DFT results

Calculations on charge-compensated Ga-doped tetragonal ZrO2 (P42/nmc) with Ga on 6.25% of cation sites and vacancies on 1.56% of O sites (film constrained in plane to the (111) net of the polar phase, biaxially strained by -2%, own lowest-energy orientation, alloy modeled by one Zr30Ga2O63 SQS) with DFT (PBEsol) (remark: the same calculation in r2SCAN+rVV10 missed its lab check) yield an energy relative to the antipolar Pbca film of -30.0 meV per formula unit.